bare W(110), reaction Mo(cht)(CO)3 → C10H7MoO3* + H* (by C-H scission; Mo(cht)(CO)3 = tricarbonyl(cycloheptatriene)molybdenum) at a full inhibitor layer of 3-hexyne (bound by hexyne → C6H9* + ½ H2; 3.4 per nm²), less one molecule per cell,, 1.48 nm² cell, gas at 10 Pa by transition-state theory on optB88-vdW//r2SCAN+rVV10 (remark: not checked against measurements; from a constrained structure, not a true saddle; no path to this product was searched; other bonds change too; the top may be a constrained point on the way into the layer; with estimated vibrations) => log10 of the net rate per site in s⁻¹ at 150 °C, for this reaction in the absence of competing ones -11.5, log10 of the net rate per site in s⁻¹ at 250 °C, for this reaction in the absence of competing ones -10.3, log10 of the net rate per site in s⁻¹ at 350 °C, for this reaction in the absence of competing ones -9.4
amorphous Si3N4 with surface densities of 4.3 NH2 and 4.3 NH per nm², reaction HexSH → C6H13S* + H* (by S-H scission, opening one of the surface's Si-N bonds; HexSH = hexanethiol), surface cell area 1.16 nm², p = 10 Pa by transition-state theory on r2SCAN+rVV10 (remark: this method missed its lab check on sticking probabilities; its edge-sharing tetrahedra may be unusually reactive; one patch of a glass that a learned potential made; the product can fall back, so it assumes a further step that takes 1 s; the slab has a lower form; with estimated vibrations) => log10 of the net rate per site in s⁻¹ at 150 °C, for this reaction in the absence of competing ones -5.9, log10 of the net rate per site in s⁻¹ at 250 °C, for this reaction in the absence of competing ones -7.7, log10 of the net rate per site in s⁻¹ at 350 °C, for this reaction in the absence of competing ones -8.9, log10 of the net rate per site in s⁻¹ at 450 °C, for this reaction in the absence of competing ones -9.8
amorphous TiO2 with 4.1 OH per nm², reaction O-H* + Ru(PhEt)(Et-chd) → O-Ru(Et-chd)(PhEt·H)* (Ru(PhEt)(Et-chd) = (1-ethyl-1,4-cyclohexadiene)(ethylbenzene)ruthenium), 1.46 nm² cell, gas at 10 Pa by transition-state theory on rev-vdW-DF2//r2SCAN+rVV10 (remark: this method missed its lab check on sticking probabilities; a higher saddle may lie on the way; a lower path may exist; crowded by its periodic images; one patch of a glass that a learned potential made; the product can fall back, so it assumes a further step that takes 1 s; the saddle covers only part of the step; with estimated vibrations) => log10 of the net rate per site in s⁻¹ at 150 °C, for this reaction in the absence of competing ones -5.9, log10 of the net rate per site in s⁻¹ at 250 °C, for this reaction in the absence of competing ones -7.8, log10 of the net rate per site in s⁻¹ at 350 °C, for this reaction in the absence of competing ones -9.2, log10 of the net rate per site in s⁻¹ at 450 °C, for this reaction in the absence of competing ones -10.1
clean (0001) surface of ruthenium, reaction C3H8ClSi* + H2O → SiMe3Cl + OH* at a full inhibitor layer of chlorotrimethylsilane (bound by SiMe3Cl → SiC3H8Cl* + ½ H2; 1.9 per nm²), surface cell area 1.57 nm², p = 10 Pa by transition-state theory on r2SCAN+rVV10 (remark: this method missed its lab check on layers' densities and losses; a barrierless path may exist; some of the layer's molecules broke further as it was packed; the loss may only thin the layer; the reference surface relaxed to a lower form; the surface rearranged as it relaxed) => log10 of the net rate per site in s⁻¹ at 150 °C, for this reaction in the absence of competing ones -9.1, log10 of the net rate per site in s⁻¹ at 250 °C, for this reaction in the absence of competing ones -7.2, log10 of the net rate per site in s⁻¹ at 350 °C, for this reaction in the absence of competing ones -5.9, log10 of the net rate per site in s⁻¹ at 450 °C, for this reaction in the absence of competing ones -4.9